{"compound": "Y2Ni2Cu2ZnCd", "space_group": "Pm", "system": "1 + 1 superlattice", "method": "r²SCAN", "theoretical density [g/cm³]": 7.058, "average nearest-neighbor distance [Å]": 2.538, "unit-cell parameter a [Å]": 5.059, "cell length b [Å]": 4.268, "cell parameter along the c axis [Å]": 6.681, "lattice parameter β (conventional cell) [degrees]": 101.9}
{"compound": "IrTi4", "space_group": "I4/m", "method": "r²SCAN", "mean atomic volume [Å3/atom]": 16.0}
{"compound": "Y10CP", "space_group": "R-3m", "system": "m/n superlattice, m = 1, n = 1", "method": "r²SCAN", "theoretical density [g/cm³]": 4.334, "average nearest-neighbor distance [Å]": 3.101, "unit-cell parameter a [Å]": 3.680, "cell parameter along the c axis [Å]": 91.36, "avg. distance from P to its 6 NNs [Å]": 2.706, "avg. distance from C to its 6 NNs [Å]": 2.509}
{"compound": "Ir4ZrY3", "space_group": "P4/mmm", "method": "MS0", "calculated energy band gap [eV]": 0.00}
{"compound": "TiRhCu4", "space_group": "F-43m", "method": "SOGGA", "mean atomic volume [Å3/atom]": 12.2}
{"compound": "Sc2GeS", "space_group": "R-3m", "method": "SCAN+rVV10", "density of states N(E) averaged over approximately EF ± 0.4 eV [states/eV per atom]": 0.321}
{"compound": "PtIrSi2", "space_group": "P21/c", "system": "m/n superlattice, m = 2, n = 2", "method": "MACE-MPA-0 (machine-learned potential)", "Hill shear modulus [GPa]": 85.29, "E_Hill [GPa]": 224.9, "VRH Poisson's ratio": 0.319, "polycrystalline longitudinal sound velocity [km/s]": 5.088, "vt (polycrystal) [km/s]": 2.626, "elastic Debye temperature θD [K]": 355.8}
{"compound": "MnCoSi", "space_group": "Pnma", "method": "r²SCAN", "net magnetic moment μ [μB per atom]": 1.32}
{"compound": "ZnCo4Hf", "space_group": "F-43m", "method": "GGA-PBEsol", "elastic Debye temperature θD [K]": 387.3}
{"compound": "Heusler Co2MnGe", "observed": "ordered moment = 3.6 μB (L21, for Mn)", "method": "GGA-PBEsol", "density of states N(E) averaged over approximately EF ± 0.4 eV [states/eV per atom]": 0.405, "electron spin polarization in an energy window around EF [%]": 60.54, "maximum local spin moment [μ_B]": 2.995, "MAE (positive for easy axis) [meV/atom]": 0.000, "MAE per unit volume (positive for easy-axis anisotropy) [MJ/m³]": 0.000, "mL (most magnetic element) [μ_B]": 0.016}
{"compound": "Bi2SnGaAl", "space_group": "P4/nmm", "system": "m/n superlattice, m = 1, n = 1", "method": "MS-PBEl", "power reflection coefficient at 589 nm [%]": 82.23, "optical constant n at 589 nm": 1.972, "extinction coefficient at 589 nm": 5.962, "optical constant n at 193 nm": 0.351, "extinction coefficient at 193 nm": 2.075}
{"compound": "Al4NiAg2Co", "space_group": "Pmmm", "method": "MGGAC", "calculated energy band gap [eV]": 0.00}
{"compound": "LaAuCuGa2", "space_group": "P4/nmm", "method": "r²SCAN", "calculated energy band gap [eV]": 0.00}
{"compound": "Cu2Ba2AsSb", "space_group": "Pmma", "method": "GGA-PBEsol", "mean atomic volume [Å3/atom]": 26.2}
{"compound": "AgRh2", "space_group": "P-3m1", "method": "rMS-RPBEl", "density of states N(E) averaged over approximately EF ± 0.4 eV [states/eV per atom]": 1.196}
{"compound": "NiCoPtIr3", "space_group": "Pm", "system": "m/n superlattice, m = 1, n = 1", "method": "GGA-PBEsol", "calculated energy band gap [eV]": 0.00}
{"compound": "galena (PbS)", "space_group": "Fm-3m", "observed": "shear modulus = 34.3 GPa (treated as isotropic solid), Young's modulus = 70.2 GPa (300 K, from measured sound speeds, ultrasonic pulse-echo), C11 = 124 GPa, C12 = 29.8 GPa (300 K), C44 = 24.8 GPa (galena, single crystal, 298 K), Poisson's ratio = 0.28 (300 K, ultrasonic pulse-echo)", "method": "r²SCAN+rVV10", "Hill shear modulus [GPa]": 33.11, "E_Hill [GPa]": 84.06, "C11 [GPa]": 148.8, "C12 [GPa]": 16.73, "C44 [GPa]": 20.05, "VRH Poisson's ratio": 0.269}
{"compound": "CuBSeS", "space_group": "I212121", "system": "m/n superlattice, m = 1, n = 1", "method": "B3LYP", "threshold energy for strong absorption (10 per micrometer) [eV]": 4.102, "power reflection coefficient at 589 nm [%]": 22.32, "optical constant n at 589 nm": 2.791, "extinction coefficient at 589 nm": 0.000, "optical constant n at 193 nm": 2.385, "extinction coefficient at 193 nm": 1.951}
{"compound": "Sb2SSe2", "system": "freestanding sheet, bilayer, one layer rotated by 180°, Se directly above S", "method": "DFT-LDA", "calculated lowest direct band-gap energy E_dir [eV]": 0.387}
{"compound": "Co2Mn2SiGe", "space_group": "P-3m1", "system": "m/n superlattice, m = 2, n = 2", "method": "DFT-LDA", "net magnetic moment μ [μB per atom]": 0.78}
{"compound": "Co4NbTi", "space_group": "Pmma", "system": "m/n superlattice, m = 2, n = 2", "method": "r²SCAN", "remark": "doubtful", "ΔHf [eV/atom]": -0.16}
{"compound": "ordered SrGe0.25Si0.75", "space_group": "Pmm2", "method": "HSE", "ΔHf [eV/atom]": -0.52}
{"compound": "Ir2GaSn", "space_group": "P-6m2", "method": "SCAN+rVV10", "mean atomic volume [Å3/atom]": 17.4}
{"compound": "hexagonal close-packed elemental tin", "observed": "Sn (α): band gap = 0.0 eV (0 K, direct)", "method": "r²SCAN", "calculated energy band gap [eV]": 0.00}
{"compound": "CrFeCoRu", "space_group": "I-4m2", "system": "1 + 1 superlattice", "method": "GGA-PBEsol", "remark": "doubtful", "mean atomic volume [Å3/atom]": 11.3}
{"compound": "Zn4TeSSe2", "space_group": "P2221", "system": "m/n superlattice, m = 2, n = 2", "method": "revM06", "calculated energy band gap [eV]": 3.54}
{"compound": "Ca2Ni3CuGe2", "space_group": "P3m1", "method": "HSE", "density of states N(E) averaged over approximately EF ± 0.4 eV [states/eV per atom]": 0.384}
{"compound": "Cu2NaKSe2", "space_group": "P-3m1", "method": "HSE", "mean atomic volume [Å3/atom]": 22.5}
{"compound": "Pd5Ru", "space_group": "Cmmm", "method": "SevenNet-0 (machine-learned potential)", "ΔHf [eV/atom]": 0.14}
{"compound": "ordered Ta2.5Nb2.5Ru", "space_group": "P2/m", "system": "m/n superlattice, m = 1, n = 1", "method": "GGA-PBEsol", "ΔHf [eV/atom]": -0.19}
{"compound": "Sr2SbBr", "space_group": "R-3m", "method": "PBEsol+D3", "mean atomic volume [Å3/atom]": 34.4}
{"compound": "AuPdV", "space_group": "Pmmm", "system": "m/n superlattice, m = 1, n = 1", "method": "GGA-PBEsol", "mean atomic volume [Å3/atom]": 14.6}